First-principles data

compound & symmetry & method & result \\
\hline
C8H9NO4S & P-1 & r2SCAN+rVV10 shifted to the HSE06 gap & direct optical absorption onset E_onset at 1 μm⁻¹ 3.91 eV; calculated E_onset − Eg 0.14 eV; direct optical absorption onset E_onset at 10 μm⁻¹ 3.99 eV; optical absorption coefficient for vertical transitions at a wavelength of 589 nm 0.00 per μm; theoretical maximum power conversion efficiency of a 0.5 μm thick solar cell from direct absorption 0.1 % \\
NaLiUCl6 & P-31c & r2SCAN+U & Li–Cl nearest-neighbor distance 2.59 Å; U–Cl nearest-neighbor distance 2.64 Å; Na–Cl nearest-neighbor distance 2.84 Å \\
Ti6Al2O & P-3m1 & r2SCAN & per-atom electron population of the occupied Ti(3d) states 2.9; EF-referenced center of mass of the occupied Ti 3d partial DOS -1.33 eV; per-atom electron population of the occupied Al(3p) states 2.6; EF-referenced center of mass of the occupied Al 3p partial DOS -2.39 eV; per-atom electron population of the occupied O(2p) states 4.9; EF-referenced center of mass of the occupied O 2p partial DOS -7.46 eV \\
Na3Tl2TaSe6 & C2/m & r2SCAN+rVV10 & DOS at the Fermi level (SOC included) 0.13 per eV per atom \\
La4Mg3Ag & P4/mmm & r2SCAN & bulk modulus K 38 GPa \\
Ba2CuMo2F14 & C2/c & r2SCAN+U & electron effective mass along [010] 21 m0 \\
magnesium tellurite & Pnma & r2SCAN & Te–O nearest-neighbor distance 1.89 Å; Mg–O nearest-neighbor distance 2.08 Å \\
PbLa2Br8 & C2/m & r2SCAN+rVV10 & average net Bader charge per Pb atom 1.20 e; average net Bader charge per La atom 2.02 e; average net Bader charge per Br atom -0.65 e \\
beta-Nb2C & P-31m & r2SCAN & reflectance at 450 nm 49 %; reflectance at 550 nm 53 %; reflectance at 633 nm 54 %; reflectance at 650 nm 53 % \\
Hf2Cu2Sn & Cmmm & r2SCAN & volume 17.5 Å³ per atom \\
KAg2GeF8 & P-1 & r2SCAN shifted to the HSE06 gap & refractive index n for 589 nm light polarised at 8° to the c axis 0.76; refractive index at 589 nm in a direction 23° from the a axis 1.55; real part of the refractive index at 589 nm with the electric field 18° off the b axis 1.66 \\
C6H8N2O2S & P-1 & r2SCAN+rVV10 & mean atoms-in-molecules (AIM) basin volume for C 7.2 Å3; mean atoms-in-molecules (AIM) basin volume for H 6.2 Å3; mean atoms-in-molecules (AIM) basin volume for O 17.9 Å3; mean atoms-in-molecules (AIM) basin volume for N 10.1 Å3; mean atoms-in-molecules (AIM) basin volume for S 24.9 Å3 \\
NpO2Br & P2_1/m & HSE06 & calculated energy gap 2.37 eV \\
CuAu12Zn3 & P4/mmm & r2SCAN & average net Bader charge per Cu atom 0.41 e; average net Bader charge per Au atom -0.21 e; average net Bader charge per Zn atom 0.70 e \\
TaTe3 & P2_1/m & r2SCAN+rVV10 & average net Bader charge per Ta atom 1.37 e; average net Bader charge per Te atom -0.46 e \\
K2Ni3S4 & Fmmm & r2SCAN & n-type DOS effective mass 2.2 m0; effective density of states in the conduction band at room temperature 8.1e+19 cm⁻³; energy separation to the next conduction band 0.38 eV; valence-band hole effective mass 2.4 m0; mdh* 5.6 m0; Nv at room temperature 3.3e+20 cm⁻³ \\